Calculated properties

According to r2SCAN+rVV10, ordered CuIn0.5Al0.5Te2 (I-42m, #121) has a percent change of axes for 1 percent of volume (a) of 0.34 and a percent change of axes for 1 percent of volume (c) of 0.32. At the r2SCAN+rVV10 level, In2AlSb3 (I-4m2, #119) shows a percent change of axes for 1 percent of volume (a) of 0.33 and a percent change of axes for 1 percent of volume (c) of 0.33. At the r2SCAN+rVV10 level, SnS2 (R-3m, #166) shows a percent change of axes for 1 percent of volume (a) of 0.09 and a percent change of axes for 1 percent of volume (c) of 0.82. According to r2SCAN+rVV10, PbSe3 (P2_1/m, #11) has a percent change of axes for 1 percent of volume (a) of 0.26, a percent change of axes for 1 percent of volume (b) of 0.09 and a percent change of axes for 1 percent of volume (c) of 0.51.